Crystal  Space group  Theory  Energy of mixing from PbSe and SnSe in the Fm-3m structure [meV/atom]
SnPb3Se4  Pm-3m  DFT-LDA  2.732